{"formula": "Pd₂In₃", "sg": "P-3m1", "case": "Mo_{In} defect (11-fold site), 1 of 18 replaced", "xc": "vdW-DF", "remark": "doubtful: it includes the strain energy of another functional's geometry", "ΔE_sub [eV]": 2.21}
{"formula": "Sc₁₀Sb₃Te₃", "sg": "P-62m", "case": "Cl_{Te} defect, 1 of 6 replaced", "xc": "r²SCAN+SOC", "ΔE_sub [eV]": 0.91}
{"formula": "Cs₂Ag₂HfSe₄", "sg": "C222", "case": "Ti_{Hf} defect, 1 of 4 replaced", "xc": "PBEsol", "ΔE_sub [eV]": 0.33}
{"formula": "IrGe4", "sg": "P3121", "case": "Bi substituting for Ir, 1 in 6", "xc": "PET-OMat-S (machine-learned potential)", "ΔE_sub [eV]": 3.26}
{"formula": "Zr2TaC2N", "sg": "P3m1", "case": "Si substituting for C (next to 3 Ta and 3 Zr), 1 in 8", "xc": "HSE06", "ΔE_sub [eV]": 3.40}
{"formula": "Au₂AgSn", "sg": "P4/mmm", "case": "Cd_{Ag} defect, 1 of 8 replaced", "xc": "MACE-MPA-0 (machine-learned potential)", "ΔE_sub [eV]": -0.10}
{"formula": "beta-InSe", "sg": "P63/mmc", "case": "C substituting for In, 1 in 16", "xc": "rVV10", "ΔE_sub [eV]": 4.79}
{"formula": "FeCo2Ni2", "sg": "I4mm", "case": "Ru substituting for Co (next to 8 Co and 4 Fe), 1 in 18", "xc": "r²SCAN+rVV10", "remark": "doubtful: it includes the strain energy of another functional's geometry", "ΔE_sub [eV]": 0.69}
{"formula": "YScInN₃", "sg": "C2", "case": "Cd_{In} defect (site 1 of 2), 1 of 6 replaced", "xc": "OFR2", "remark": "doubtful: it includes the strain energy of another functional's geometry", "ΔE_sub [eV]": 1.55}
{"formula": "NbIr3", "sg": "Pm-3m", "case": "Zn substituting for Nb, 1 in 8", "xc": "PBEsol", "remark": "doubtful", "ΔE_sub [eV]": 2.21}
{"formula": "CaLa₂CoBi", "sg": "P2/m", "case": "Sr_{La} defect, 1 of 12 replaced", "xc": "PBEsol", "ΔE_sub [eV]": 0.56}
{"formula": "HfTa₅N₆", "sg": "P-3m1", "case": "P_{N} defect (site 3 of 3), 1 of 24 replaced", "xc": "r²SCAN+SOC", "remark": "doubtful: it includes the strain energy of another functional's geometry", "ΔE_sub [eV]": 2.29}
{"formula": "alpha-TiAu", "case": "Cu_{Ti} defect, 1 of 16 replaced", "xc": "PBEsol", "ΔE_sub [eV]": 1.64}
{"formula": "ordered Sn₀.₂₅Ge₀.₁₂₅Si₀.₆₂₅", "sg": "P3m1", "case": "Ga_{Ge} defect (site 2 of 2), 1 of 6 replaced", "xc": "PBEsol", "ΔE_sub [eV]": 0.13}
{"formula": "ilmenite cadmium metastannate", "case": "Ca_{Sn} defect, 1 of 8 replaced", "xc": "r2SCAN", "ΔE_sub [eV]": 1.83}
{"formula": "α-TiCr₂", "case": "Ta_{Ti} defect, 1 of 8 replaced", "xc": "r2SCAN", "ΔE_sub [eV]": -0.26}
{"formula": "Pb2CdSnSe4", "sg": "P2/m", "case": "Al substituting for Cd, 1 in 4", "xc": "HSE06", "remark": "doubtful: it includes the strain energy of another functional's geometry", "ΔE_sub [eV]": 0.25}
{"formula": "Mg3Si2", "sg": "P4/mbm", "case": "Ge substituting for Si, 1 in 16", "xc": "PET-MAD-S 1.6 (machine-learned potential)", "ΔE_sub [eV]": -0.24}
{"formula": "wurtzite gallium monoarsenide", "sg": "No. 186", "case": "substitutional Br impurity at the As site, sublattice concentration 1/24", "xc": "r²SCAN+SOC", "remark": "doubtful: it includes the strain energy of another functional's geometry", "ΔE_sub [eV]": 2.13}
{"formula": "TiWPt₂Si₄", "sg": "P4/mmm", "case": "vanadium on the Ti site, 1 of 4 replaced", "xc": "PBEsol", "ΔE_sub [eV]": 0.89}
{"formula": "TiTa3Co7Cu", "sg": "P3m1", "case": "Fe substituting for Co (next to 6 Co), 1 in 21", "xc": "r2SCAN", "remark": "doubtful", "ΔE_sub [eV]": 0.22}
{"formula": "Cu₂CdGeSe₂Te₂", "sg": "C2", "case": "Fe_{Ge} defect, 1 of 4 replaced", "xc": "HSE06", "remark": "doubtful: it includes the strain energy of another functional's geometry", "ΔE_sub [eV]": 0.55}
{"formula": "Ca₂Rh₄InSb₃", "sg": "C222", "case": "Bi_{Sb} defect (4-fold site), 1 of 9 replaced", "xc": "SevenNet-0 (machine-learned potential)", "ΔE_sub [eV]": 0.61}
{"formula": "nickel disilicide", "sg": "Fm-3m", "case": "Rh_{Si} defect, 1 of 32 replaced", "xc": "PET-OMat-S (machine-learned potential)", "ΔE_sub [eV]": -0.95}